According to r2SCAN meta-GGA, Ag2MnTi2S6 (P-31m) has a mean Bader charge (Ag) of 0.54 e, a mean Bader charge (Mn) of 1.30 e, a mean Bader charge (Ti) of 1.86 e and a mean Bader charge (S) of -1.01 e.
At the r²SCAN+rVV10 level, HI3O8 (P2_1/c) shows an energy of formation of -0.40 eV per atom. Measurements on HI3O8 (P21/c) find a formation enthalpy of -92.2 kcal/mol (298 K).
At the r2SCAN meta-GGA level, SrCaZr2O6 (Cmmm) shows a mean Bader basin volume (Sr) of 16.4 Å³, a mean Bader basin volume (Ca) of 13.1 Å³, a mean Bader basin volume (Zr) of 9.8 Å³ and a mean Bader basin volume (O) of 14.5 Å³.
According to r2SCAN meta-GGA, Gd5Ru2O12 (C2/m) has a Curie Weiss temperature of 0.11 K.
At the r2SCAN meta-GGA level, SrNi2Pt3 (P6/mmm) shows a field gradient Vzz (Sr) of 3.62 ×10²¹ V/m², a field gradient's asymmetry (Sr) of 0.00, a quadrupole coupling size (Sr) of 26.7 MHz, a highest NQR line (Sr) of 4.45 MHz, a field gradient Vzz (Ni) of 3.04 ×10²¹ V/m² and a field gradient's asymmetry (Ni) of 0.00.
At the HSE06 hybrid DFT level, Ag3BiS3 (R3c) shows a calculated band gap of 1.61 eV.
According to r2SCAN meta-GGA, CeIrSi (P2_13) has a bulk modulus of 113 GPa.
At the r2SCAN meta-GGA level, CuP4 (P2_1/c) shows a colour CIELAB (L*) of 68, a colour CIELAB (a*) of -3, a colour CIELAB (b*) of -5 and a colour CIELAB (C*) of 6.